Calculated properties

HISS gives a (110)-oriented surface of Pt3 Rh1 V2 (space group Pmm2) (t_film = 6.6 Å) a workfunction of 5.1 eV.
PBEsol gives Cr3 Mn2 Ru1 V2 (space group Pmmm) (remark: doubtful) a volume of 12 Å3/atom.
PBEsol gives Ge2 Mg1 O12 Si2 Zn3 (space group P1) a formation energy from the elements of -2.1 eV atom⁻¹.
HSE06 predicts that Co4 Ge6 Mg1 (space group I4̄2m) has a density of states within about 0.4 eV of the Fermi energy of 0.200 states/eV per atom.
SOGGA predicts that Ag1 Cl4 Cu2 Li1 (space group I4̄) has a directionally averaged hole effective mass (harmonic mean) of 1.718 m₀, a median optical transition energy E_med of 7.843 eV and a mixing energy relative to LiAg₃Cl₄ and LiCu₃Cl₄ in the I4̄2m structure of 2.878 meV atom⁻¹.
rVV10 predicts that a sheet of SrCdAsI (space group R-3m) (2 layers) has a directionally averaged hole effective mass (harmonic mean) of 0.225 m₀.
rev-vdW-DF2 predicts that a neutral C vacancy defect (next to 4 Mo and 2 W) in C4 Mo3 W1 (space group Pmn2₁) (32-atom supercell) has a density of states within about 0.4 eV of the Fermi energy of 0.291 states/eV per atom.
r2SCAN gives Hf2NbAl (space group Cmcm) a unit cell dimension a of 6.356 Å, a unit-cell parameter b of 9.934 Å, a c-axis length of 4.889 Å, a ρ of 10.26 g/cm3, a ⟨dNN⟩ of 2.887 Å and a smallest interatomic separation of 2.877 Å.
BEEF-vdW gives Te5 V1 (space group Cmcm) (remark: doubtful: it includes the strain energy of another functional's geometry) a formation energy from the elements of -0.1 eV atom⁻¹.
PET-OMAD-S (machine-learned potential) predicts that a neutral C vacancy defect in C1 Si1 Ti1 V1 (space group Pmm2) (supercell size: 32 atoms, reference: pure elements) has a ΔEf of 1.3 eV.
vdW-DF2 predicts that a (100)-oriented surface of Bi1 Cu1 Sn1 Te3 (space group P2₁/m) (t_film = 9.0 Å) (remark: doubtful) has a workfunction of 4.3 eV.
HSE06 predicts that a neutral Zn-on-Cr antisite in ScZnCrO4 (space group Imma) (28-atom cell, from the pure elements) (remark: doubtful: it includes the strain energy of another functional's geometry) has a ΔEf of 3.9 eV.
r2SCAN predicts that the (110) surface of HoPdBi (space group F-43m) (4.7 Å film) has a magnetization M of 1.3 μB/atom.
r2SCAN predicts that Al replacing Pt (site 1 of 3) in Pt4 Zr3 (space group R3̄) (1-in-16 replacement) has a density of states within about 0.4 eV of the Fermi energy of 0.579 states/eV per atom.
r2SCAN predicts that a (110)-oriented surface of Fe1 In1 Sc2 (space group P4/mmm) (t_film = 9.0 Å) (remark: doubtful) has a workfunction of 4.0 eV.
r2SCAN predicts that Au1 Cu2 Mg1 (space group I4/mmm) has a density of states within about 0.2 eV of the Fermi energy of 0.281 states/eV per atom and a Fermi velocity averaged over the Fermi surface of 11.40 10⁵ m/s.
As measured, CrB2 (P6/mmm) has a work function of 3.2 eV (298 K). PBEsol gives a (112̄0)-oriented surface of AlB2-type CrB₂ (t_film = 4.4 Å) a workfunction of 5.6 eV.
HSE06 gives a (001)-oriented surface of Cs1 O3 (space group P2₁/c) (t_film = 7.7 Å) (remark: doubtful: the cells may differ in a second way, such as a distortion that only some of them made, so their differences needn't come from the stated change) a calculated band gap of 1.2 eV.
LAK gives a (110)-oriented surface of Br2 Cl2 Cu1 Rb2 (space group Cmce) (t_film = 9.8 Å) an ionisation energy of 6.1 eV.
r2SCAN predicts that Bi replacing Te in Pt2 Se3 Te1 (space group P2/m) (1-in-4 replacement) (remark: doubtful: it includes the strain energy of another functional's geometry) has a ΔE_sub of 0.2 eV.
AM05 predicts that the (100) surface of Ag4Cu (space group P4/nmm) (11.4 Å film) (remark: doubtful: it includes the strain energy of another functional's geometry) has a surface energy per unit area of 1.3 J m-2.
AM05 predicts that In2AlTe4 (space group I-42m) (remark: doubtful: it relaxed to a cell whose proportions differ from the given one's by over 8%) has a density of states within about 0.4 eV of the Fermi energy of 0.347 states/eV per atom.
PBEsol predicts that a (110)-oriented surface of Ag2 Au1 Pt1 (space group Pmm2) (t_film = 9.2 Å) (remark: doubtful: the k-mesh, or the interpolation on it, may be too coarse) has a workfunction of 5.1 eV.
r2SCAN+SOC gives a (100)-oriented surface of Al1 Ta1 Y1 (space group P4/nmm) (t_film = 10.1 Å) (remark: doubtful: it includes the strain energy of another functional's geometry) a surface energy per unit area of 1.7 J m-2.